gaseous CrO2H(NMe2) (name: (dimethylamido)hydridodioxochromium) was studied in B2GP-PLYP-D3(BJ)//ωB97X-D3(BJ) (remark: not checked against measurements), where its vertical ionization energy equals 10.07 eV. gaseous TeCl(NiPr2) (name: chloro(diisopropylamido)tellurium) was studied in ωB97M-V//ωB97X-D3(BJ) (remark: not checked against measurements), where its vertical ionization energy equals 8.07 eV, its vertical EA equals 0.16 eV, its adiabatic electron affinity Eea equals 1.49 eV and its anion vertical detachment energy equals 3.12 eV.